Computed values

crystal & space group & system & theory & ¹⁴N Fermi contact hyperfine constant [MHz] & ¹⁴N dipolar HFCC A_dip (A∥ = A_iso + 2A_dip) [MHz] & quadrupolar coupling constant CQ for nitrogen-14 [MHz] & Voronoi spin population of the atom [electrons] \\
\hline
wurtzite AlN & P6₃mc, #186 & B substituting for Al paired with a native N interstitial, charge 0, spin 1/2, about Cs symmetry, nucleus: N with 1 N at 1.36 Å, 1 B at 1.51 Å and 3 Al at 2.07 to 2.29 Å, part of the defect and with the most spin & PBEsol on HSE06 geometries & 14.2 & 27.6 & -4.42 & 0.517 \\